The reaction O-H* + GeF4 → O-GeF3* + HF (first ligand exchange) on hydroxylated α-cristobalite SiO2(101) (single silanols, 4.9 OH/nm²) (cell area 1.63 nm²) was studied in HSE06-D3(BJ)//r2SCAN+rVV10 (remark: the saddle covers only part of the step), where its theoretical gap of the thin slab with its surface states (at the transition state) equals 7.56 eV.
Within G0W0@ωB97X-D3(BJ)//ωB97X-D3(BJ), gaseous SOF4 (name: thionyl tetrafluoride) (remark: not checked against measurements) is found to have a binding energy of occupied level 9 (counted from the highest, with levels of like energy grouped) of 20.3 eV, a binding energy of occupied level 10 (counted from the highest, with levels of like energy grouped) of 21.9 eV, a binding energy of occupied level 11 (counted from the highest, with levels of like energy grouped) of 22.4 eV, a binding energy of occupied level 12 (counted from the highest, with levels of like energy grouped) of 25.6 eV, a binding energy of occupied level 13 (counted from the highest, with levels of like energy grouped) of 34.5 eV and a binding energy of occupied level 14 (counted from the highest, with levels of like energy grouped) of 38.4 eV.
Within rev-vdW-DF2, the cleavage of N2H4* into NH2NH* and H* on the (10-15) face of ruthenium predosed with 2.4 Me-amd per square nanometre (1.69 nm² cell, Me-amd: N,N'-dimethylacetamidinate) (remark: this method missed its lab check on clean surfaces' barriers; the barrier may be too high, as the path starts above the reactants' lowest state; any barrier to entering the layer is left out) is found to have an energy of the transition state relative to the gas-phase reactant of -0.64 eV.
Within rev-vdW-DF2, an ordered monolayer of the phosphonic acid C11H25O3P (R-PO(OH)2 → RPO3H* + ½ H2, R = undecyl) on pristine Rh(111) (4.02 × 10¹⁴ molecules/cm², 1 per cell) (remark: this kind of calculation missed its lab check; such tilts were far too large) is found to have a tilt of the tails from the surface normal of 45 degrees.
WF6 adsorbed on GaAs(110) with one OH on each top Ga and one H on each top As (coverage 0.74 per nm², reacted: WOF6 (with O from the surface, on Ga)) was studied in HSE06-D3//r2SCAN+rVV10 (remark: not checked against measurements; the surface is metastable, as it has a lower form; other products may be lower), where its reactive adsorption energy from the gas (negative if exothermic) equals -1.47 eV.
an additional Cl atom in a-Ru72B28 (one amorphous cell, energetically most favourable site, Ru 2.24 Å, Ru 2.27 Å, Ru 2.30 Å, Ru 2.39 Å, Ru 2.68 Å nearby, zero-point energy excluded) was studied in RPBE on rescaled r2SCAN geometries (remark: not checked against measurements; a most stable site has a host atom moved to another place, and a lower one may have been missed; a learned potential made the glass), where its solution energy at the most stable site (per atom, from Cl2 gas) equals 2.10 eV.
Within DFT (r2SCAN), an In atom (bonded to 5 O; 2.85 Å from the defect) at an O vacancy holding two H (charge +2; as one H on metal and a hydroxyl; the missing O was bonded to 2 In and 2 Zn; nearest metals Zn at 1.9 Å, Zn at 1.9 Å, In at 2.6 Å, In at 2.9 Å and Zn at 3.3 Å) in amorphous In-Zn mixed oxide with a molar In-to-Zn ratio of 1:5 (remark: such values missed their lab check, which had only other elements; a learned potential made the glass) is found to have a quadrupole coupling C_Q of ¹¹⁵In of 251 MHz and a field-gradient asymmetry η of 0.26.
Within r2SCAN+rVV10, the reaction Ge-S + NH3 → Ge-NH2 + H-S of one molecule with one Ge-S bond in amorphous phase of GeS2 (site selected as typical, Ge–S distance 2.23 Å, first shell of 4 S for the attacked Ge and 2 Ge for the leaving S, Ge–S–Ge = 109°) (remark: not checked against measurements; a learned potential made the glass) is found to have an energy of the molecule beside the bond before it reacts (relative to the free gas and the empty glass) of 0.07 eV.
the reaction SiH3CH3* → CH3* + SiH3* on Si-terminated C54-TiSi2(111) precovered with 1.7 C6H6 per nm² (1.82 nm² cell) was studied in harmonic transition-state theory on optB88-vdW//rev-vdW-DF2 (remark: the same calculation in rev-vdW-DF2 missed its lab check on clean surfaces' barriers; an adsorbed state may be short-lived), where its log10 of the forward rate constant in s⁻¹ (200 °C) equals 3.2, its log10 of the forward rate constant in s⁻¹ (300 °C) equals 4.8 and its log10 of the forward rate constant in s⁻¹ (400 °C) equals 5.9.
Within HSE06 on r2SCAN geometries, Te-substituted AlSb (F-43m, Sb-site dopant fraction 6.25%, dopant concentration 1.1×10²¹ cm⁻³) (neutral dopants in a periodic supercell, lattice constants fixed at the undoped r2SCAN+rVV10 values, without SOC) (remark: not checked against measurements) is found to have an energy of the conduction valley at L relative to the band edge (undoped host) of 0.191 eV, a change on doping in the energy of the conduction valley at L relative to the band edge of -0.003 eV, an energy of the conduction valley at Γ relative to the band edge (undoped host) of 0.524 eV and a change on doping in the energy of the conduction valley at Γ relative to the band edge of -0.069 eV.
Within r2SCAN+rVV10, the reaction Nb-O + NH3 → Nb-NH2 + H-O of one molecule with one Nb-O bond in amorphous phase of Nb2O5 (site selected as typical, Nb–O distance 2.05 Å, first shell of 7 O for the attacked Nb and 2 Nb for the leaving O, Nb–O–Nb = 110°) (remark: a learned potential made the glass; other bonds change too; the attacked bond doesn't fully break) is found to have a zero-point correction to the transition-state energy (relative to the free gas and the empty glass) of 0.00 eV and a zero-point correction to the reaction energy (from the free gas and the empty glass) of 0.12 eV.
Within hybrid DFT (HSE06), Cr on Ga's site in zinc-blende GaSb (F-43m) (net spin 3 μB at charge 0 and 4 μB at charge -1) (remark: may be a broken-symmetry spin state) is found to have a transition level above valence band (0/-1) of 0.24 eV and a transition level below conduction band (0/-1) of 0.53 eV.
An O atom (neighbours Ga at 1.86 Å (which has 4 O), Ga at 1.94 Å (5 O), In at 2.23 Å (3 O); 2.61 Å from the defect) at an O vacancy with one H 2.6 Å away (charge -1; as H on metal; the missing O was bonded to 3 In; the metals nearest to the vacant site are In at 1.6 Å, In at 2.2 Å, In at 2.5 Å, In at 2.8 Å and Ga at 3.0 Å) in amorphous In-Ga oxide (In:Ga = 3:1) was studied in LAK on r2SCAN geometries (remark: such values missed their lab check; a learned potential made the glass; it may ionize in a larger cell; metals trap two of the electrons, and in HSE06 such forms are almost never as stable as charge +1), where its quadrupole coupling C_Q of ¹⁷O equals 4.73 MHz and its field-gradient asymmetry η equals 0.25.
Al3Ru2 (I4/mmm) (Os2Al3 prototype, [110] tensile loading, all other stresses zero) was studied in RPBE (remark: past the first instability in r2SCAN), where its true tensile stress (at 25% tensile strain) equals 29.3 GPa, its true tensile stress (at 27.5% tensile strain) equals 29.2 GPa, its true tensile stress (at 30% tensile strain) equals 28.8 GPa and its true tensile stress (at 32.5% tensile strain) equals 28.2 GPa.
Within r2SCAN+rVV10, a freestanding Hf0.5Zr0.5O2 membrane with (-111) faces and 6 cation layers, derived from the monoclinic P21/c polymorph (Hf and Zr in alternate planes, 2×1 cell, bare, doped with 2 Y for Hf and 1 O vacancy per 88 Å² cell, dopants in the second cation layer) (remark: not checked against measurements; includes a move of the O vacancy to the surface) is found to have a solution energy (taking up bixbyite Y2O3 and giving off monoclinic HfO2) of 0.454 eV per Y and a change on doping in the vacuum-level step (face near the dopants minus far face) of -0.32 eV.
isolated Nb atom on defective free-standing ML GaSe (one V_Se, upper face) (transition-state structure for through-plane migration across the sheet) was studied in r2SCAN+rVV10 (remark: the spin state depends on the k-mesh), where its Hirshfeld moment of Nb equals 3.06 μB and its net spin moment equals 4.8 μB.